Crystal & Symmetry & Case & Method & Theoretical energy band gap [eV] \\
\hline
Si2GeO6 & C222 & +1.5% biaxial strain in the (001) plane & HSE06@PBE & 6.51 \\